| formula | system | functional | remark | activation barrier from the separately adsorbed reactants [eV] |
|---|---|---|---|---|
| reaction Ru(cymene)(tmm)* + O* → Ru(cyclo[C(C(CH3)2)CHCHC(CH3)CHCH])(tmm)* + OH* on Ru(0001) | cymene: p-cymene, tmm: trimethylenemethane | r2SCAN+rVV10//rev-vdW-DF2 | the same calculation in rev-vdW-DF2 missed its lab check; only an estimate, as no saddle converged | 1.47 |
| surface reaction Ta(CH3)3Cl2* + Si* → Ta(CH3)3Cl* + SiCl* on the Si-terminated TaSi2(10-12) surface | - | RPBE//rev-vdW-DF2 | a lower path, on which other bonds change too, may exist | 1.40 |
| cyclo[CCCHCHCHCH](ads) + O(ads) → cyclo[CCCCHCHCH](ads) + OH(ads) on Ir(111) | - | r2SCAN+rVV10//rev-vdW-DF2 | the same calculation in rev-vdW-DF2 missed its lab check | 1.69 |
| cyclo[C(CCH2)CHCH(O)CHCHCH](ads) + O(ads) → cyclo[C(CCH)CHCH(O)CHCHCH](ads) + OH(ads) on Mo(111) | - | optB88-vdW//rev-vdW-DF2 | the same calculation in rev-vdW-DF2 missed its lab check | 1.11 |
| surface reaction CCHCHC(CH)CHC(ads) + O(ads) → CCHCHC(C)CHC(ads) + OH(ads) on Rh(111) | - | optB88-vdW//rev-vdW-DF2 | the same calculation in rev-vdW-DF2 missed its lab check | 1.43 |
| surface reaction NH3(ads) + F(ads) → NH2(ads) + HF(ads) on N/Ti-terminated TiN(100) | - | RPBE//rev-vdW-DF2 | freeing the products takes more than this barrier; a lower minimum lies just before the saddle; a reactant or product has no intact minimum | 1.77 |
| reaction Ir(EtCp)(cod)* + H* → Ir(cod)* + EtCpH* on Al/Ir-terminated IrAl(110) | EtCpH: 1-ethylcyclopentadiene, cod: 1,5-cyclooctadiene | r2SCAN+rVV10//rev-vdW-DF2 | the same calculation in rev-vdW-DF2 missed its lab check; the path may rise further; a lower path, on which other bonds change too, may exist; only an estimate, as no saddle converged | 1.72 |
| the reaction SiBr* + H* → HBr* + Si* on Si-terminated C49-TiSi2(021) (axes a < c < b) | - | optB88-vdW//rev-vdW-DF2 | the same calculation in rev-vdW-DF2 missed its lab check | 1.52 |